intermetallic Ba₅CaMg₄ (P4/mmm, #123), point defect Al_Mg (site 2 of 2), substitution level 1/16; BEEF-vdW; density of states N(E) averaged over approximately E_F ± 0.4 eV 1.095 states/eV per atom
La2Y3ScTe6 (P-1), neutral La interstitial, 36-atom cell; HSE06; density of states N(E) averaged over approximately E_F ± 0.4 eV 0.546 states/eV per atom
Sc₄SbTe₃ (Cmmm, #65); BEEF-vdW; density of states N(E) averaged over approximately E_F ± 0.4 eV 0.732 states/eV per atom
iron thallium sulfide Fe₂TlS₂ (I4/mmm, #139), point defect Ni_Fe, substitution level 1/10; HSE12; density of states N(E) averaged over approximately E_F ± 0.4 eV 0.219 states/eV per atom
InBa₃Sb₂O₉ (P3̄m1, #164); GGA-PBEsol; density of states N(E) averaged over approximately E_F ± 0.4 eV 0.057 states/eV per atom
Sr2CoO2Cl2 (I4/mmm), Al substituting for Co, 1 in 5; r2SCAN+rVV10; density of states N(E) averaged over approximately E_F ± 0.4 eV 0.097 states/eV per atom; spin polarisation near the Fermi level -83.98 %; total spin magnetic moment of the cell 11 Bohr magnetons; maximum local spin moment 2.384 Bohr magnetons
copper germanide CuGe₄ (P3₁21, #152); r²SCAN; density of states N(E) averaged over approximately E_F ± 0.4 eV 0.391 states/eV per atom
Ti5In2Sb (I4/mmm), neutral Sb vacancy, 32-atom cell; r²SCAN; density of states N(E) averaged over approximately E_F ± 0.4 eV 0.985 states/eV per atom
intermetallic HfZr₂Ru₃ (P4/mmm, #123), point defect W_Hf, substitution level 1/4; GGA-PBEsol; density of states N(E) averaged over approximately E_F ± 0.4 eV 0.550 states/eV per atom
yttrium platinum silicide Y₂PtSi₃ (P6/mmm, #191), point defect Ge_Si, substitution level 1/12; optB88-vdW; density of states N(E) averaged over approximately E_F ± 0.4 eV 0.337 states/eV per atom
intermetallic BaPdGa₆ (P4/mmm, #123), point defect Li_Pd, substitution level 1/4; GGA-PBEsol; density of states N(E) averaged over approximately E_F ± 0.4 eV 0.314 states/eV per atom
TaMo3Si2Ge6 (Pm), Ti substituting for Mo (next to 5 Ge and 4 Si), 1 in 6; MVS; density of states N(E) averaged over approximately E_F ± 0.4 eV 0.323 states/eV per atom
Cu3Au-type Cu₃Pd; MS1; density of states N(E) averaged over approximately E_F ± 0.4 eV 0.417 states/eV per atom
strontium nickel antimonide Sr₃Ni₄Sb₄ (I4̄2m, #121); HISS; density of states N(E) averaged over approximately E_F ± 0.4 eV 0.357 states/eV per atom
Cs2NbBr2I4 (I4/mmm), Fe substituting for Nb, 1 in 4; GGA-PBEsol; density of states N(E) averaged over approximately E_F ± 0.4 eV 0.510 states/eV per atom; spin polarisation near the Fermi level -51.56 %; total spin magnetic moment of the cell 3 Bohr magnetons; maximum local spin moment 3.692 Bohr magnetons
Sc₄SiAsS₂ (P2/m, #10); HSEsol; density of states N(E) averaged over approximately E_F ± 0.4 eV 0.220 states/eV per atom
Sn₄Ge₁₁Si (P3m1, #156); OFR2; density of states N(E) averaged over approximately E_F ± 0.4 eV 0.145 states/eV per atom
Zr₇C₃N₄ (C2/m, #12), neutral point defect Nᵢ, 42-atom supercell; r²SCAN; density of states N(E) averaged over approximately E_F ± 0.4 eV 0.248 states/eV per atom
Zr2Nb3Fe (R-3m), Sn substituting for Nb, 1 in 12; r²SCAN; density of states N(E) averaged over approximately E_F ± 0.4 eV 0.799 states/eV per atom
zirconium cobalt nickel germanide Zr₂CoNiGe₂ (Pmc2₁, #26); r2SCAN-L; density of states N(E) averaged over approximately E_F ± 0.4 eV 0.674 states/eV per atom
Mn3FeNi12 (Cmmm), neutral Fe-on-Mn antisite (site 2 of 2), 32-atom cell; HSE06; density of states N(E) averaged over approximately E_F ± 0.4 eV 0.189 states/eV per atom; spin polarisation near the Fermi level 2.23 %; total spin magnetic moment of the cell 45.91 Bohr magnetons; maximum local spin moment 3.906 Bohr magnetons
Ru3Co2NiCu2 (C222), Pt substituting for Co (site 2 of 2), 1 in 8; r2SCAN+rVV10; density of states N(E) averaged over approximately E_F ± 0.4 eV 1.004 states/eV per atom; spin polarisation near the Fermi level -17.36 %; total spin magnetic moment of the cell 22.95 Bohr magnetons; maximum local spin moment 1.961 Bohr magnetons
Cu3Au-type Pt₃Ti; PBEsol+SOC; density of states N(E) averaged over approximately E_F ± 0.4 eV 0.742 states/eV per atom
La4Pt (I4/m), neutral O interstitial, 25-atom cell; GGA-PBEsol; density of states N(E) averaged over approximately E_F ± 0.4 eV 1.212 states/eV per atom
Hf6TiN7 (R-3), neutral N interstitial, 28-atom cell; BEEF-vdW; density of states N(E) averaged over approximately E_F ± 0.4 eV 0.293 states/eV per atom
potassium tungsten sulfide K₃WS₄ (I4̄3m, #217), neutral point defect V_W, 32-atom supercell; HSE06 (remark: doubtful: the average over energy may be far from the value at the Fermi level itself, and can even change the other way); density of states N(E) averaged over approximately E_F ± 0.4 eV 0.271 states/eV per atom
SnAgSiSe₄ (C2, #5); GGA-PBEsol; density of states N(E) averaged over approximately E_F ± 0.4 eV 0.353 states/eV per atom
tantalum selenide Ta₅Se₈ (C2/m, #12), point defect Cl_Se (site 1 of 3), substitution level 1/16; r²SCAN; density of states N(E) averaged over approximately E_F ± 0.4 eV 0.518 states/eV per atom
intermetallic NbPtPd₄ (Cmmm, #65); r²SCAN; density of states N(E) averaged over approximately E_F ± 0.4 eV 0.648 states/eV per atom; modulus of rigidity (Hill average) 79.28 GPa; VRH Young's modulus 210.8 GPa; ν_VRH 0.329; speed of sound (longitudinal, polycrystalline) 4.912 km/s; shear sound speed (polycrystalline) 2.477 km/s
bcc elemental iron, point defect Be_Fe, substitution level 1/32; LDA; density of states N(E) averaged over approximately E_F ± 0.4 eV 1.041 states/eV per atom; spin polarisation near the Fermi level 20.97 %; total spin magnetic moment of the cell 67.25 Bohr magnetons; maximum local spin moment 2.244 Bohr magnetons
hafnium nickel silicide Hf₄NiSi (P4/mcc, #124); r²SCAN; density of states N(E) averaged over approximately E_F ± 0.4 eV 0.891 states/eV per atom
intermetallic Au₃Ag₅In₄ (P3m1, #156), neutral point defect V_Ag (next to 9 Ag and 3 In), 48-atom supercell; r2SCAN+D3(BJ)-ATM; density of states N(E) averaged over approximately E_F ± 0.4 eV 0.282 states/eV per atom